{"formula": "orthorhombic barium bromide (BaBr₂)", "sg": "#29", "xc": "r²SCAN", "formation energy per atom [eV per atom]": -2.51, "experiment": "BaBr2 (Pnma): formation enthalpy = -180.4 kcal/mol (298 K)"}
{"formula": "NaTaSeF4", "sg": "Cc", "xc": "HSE06", "calculated bandgap [eV]": 2.76}